Computed values

At the DFT-r2SCAN level, BaMgSi (Pnma) (at 300 K) shows a Λ_median of heat-carrying phonons of 33 nm, a median speed of heat-carrying phonons of 2.3 km/s and a thermal-conductivity-weighted median phonon lifetime of 12 ps.
At the DFT-r2SCAN level, monoclinic ordered Ga₀.₁₂₅Al₀.₈₇₅N (Cm, #8) (remark: signs depend on the cell's orientation) shows a piezoelectric polarisation per unit strain, e11 of -1.37 C m⁻², a piezoelectric polarisation per unit strain, e12 of 0.57 C m⁻², a piezoelectric polarisation per unit strain, e13 of 0.56 C m⁻², a piezoelectric polarisation per unit strain, e15 of 0.00 C m⁻², a piezoelectric polarisation per unit strain, e24 of 0.01 C m⁻² and a piezoelectric polarisation per unit strain, e26 of 0.31 C m⁻².
At the r2SCAN and HSE06 level, sternbergite (AgFe2S3) (Cmce) shows a wavenumber of the most intense infrared band of 346 cm-1, an intensity of the strongest infrared line of 366 km/mol, an IR intensity summed over all modes of 1206 km/mol and a highest polar LO phonon frequency of 411 cm-1.
According to DFT-r2SCAN, monoclinic Sc₂(SeO₃)₂(SeO₄) (P2₁/c, #14) has a root-mean-square displacement of Sc along one axis at 298 K of 0.086 Å, a root-mean-square displacement of Se along one axis at 298 K of 0.089 Å and a root-mean-square displacement of O along one axis at 298 K of 0.125 Å.
According to r2SCAN + spin-orbit coupling, hole transport in tetragonal Sc₂Ir₅SiB₂ (P4/mbm, #127) (remark: The undoped crystal's own electrons and holes change the coefficient by 10 μV/K or more up to 10²¹ per cm³ at 300 K, up to 10²¹ at 600 K and up to 10²¹ at 900 K, and the second set's often at heavier doping and lower temperature too. Those values, of which some even have their sign reversed, hang on the overlap, and on giving electrons and holes the same relaxation time. r2SCAN can close a real gap. HSE06 gives these bands no gap) has a Seebeck coefficient at 900 K and a carrier concentration of 1e+18 cm⁻³ of -53 uV/K, a Seebeck coefficient at 900 K and a carrier concentration of 1e+19 cm⁻³ of -53 uV/K, a Seebeck coefficient at 900 K and a carrier concentration of 1e+20 cm⁻³ of -54 uV/K and a Seebeck coefficient at 900 K and a carrier concentration of 1e+21 cm⁻³ of -63 uV/K.
According to DFT-r2SCAN, CaSO4 (P6222) (remark: signs depend on the cell's orientation) has a clamped-ion electro-optic coefficient r41 of 0.00 pm/V.
According to r2SCAN+rVV10, tetragonal Fr₂PdCl₅ (P4/mmm, #123) has a vibrational free energy at 50 K of 24 meV atom⁻¹, a vibrational free energy at 100 K of 17 meV atom⁻¹, a vibrational free energy at 200 K of -11 meV atom⁻¹, a vibrational free energy at 298 K of -49 meV atom⁻¹, a vibrational free energy at 600 K of -210 meV atom⁻¹ and a vibrational free energy at 1000 K of -484 meV atom⁻¹.
According to DFT-r2SCAN, NbRh3 (Pm-3m) (at 300 K) (remark: metallic, and in good metals electrons carry most of the heat; the lattice part leaves out scattering by electrons, so may be too high) has a Wiedemann–Franz electronic thermal conductivity at 300 K of 86 W/m-K, a κph of 35 W/m-K, a monoisotopic lattice thermal conductivity of 35 W/m-K, a κL at 100 nm grain size of 23 W/m-K, a lattice component of thermal diffusivity of 13 mm²/s, a volumetric specific heat at constant volume of 2.71 MJ/(m³ K) and a heat-capacity-weighted anharmonic phonon linewidth as a percentage of frequency of 0.28.